Simulation summary

formula, system, method, remark, activation energy for migration of the S interstitial or interstitialcy along [1̄01] [eV], activation energy for migration of the S interstitial or interstitialcy along [12̄1] [eV]
"boundary diffusion of S along the commensurate (coincidence) Cu(111)/3C-SiC(111) interface, Si termination", "matched at 13:9 surface cells, rotated by 13.9°, SiC strained by -1.4% and -1.4%", RPBE, the same calculation in r2SCAN missed its lab check; an idealized interface; may depend on the cell's width, 1.15, 1.15